Calculated properties

| compound | case | method | remark | lg(A/s⁻¹), desorption of the gaseous product, T = 250 °C | log10 k_des (k_des in s⁻¹) for the gaseous product at 250 °C |
|---|---|---|---|---|---|
| Si0.5Ge0.5(100)-(2×1), with one H on each dimer atom | reaction Ge-H* + Ge2H6 → Ge-GeH2(GeH3)* + H2, 1.22 nm² cell, gas at 10 Pa | transition-state theory on r2SCAN+rVV10 | not checked against measurements; one random arrangement of the alloy | 12.1 | 12.6 |
| a-SiO2 slab with 4.1 surface OH per nm² | reaction O-H* + GeH4 → O-GeH3* + H2, 1.45 nm² periodic slab, gas held at 10 Pa | transition-state theory on r2SCAN+rVV10 | not checked against measurements; one patch of a glass that a learned potential made; the slab has a lower form | 12.7 | 13.0 |